Mn2WB (I4/mcm, #140); r²SCAN; volumetric mass density 9.90 g/cm^3; E_coh 5.25 eV/atom; density of states at the Fermi level 0.352 per eV per atom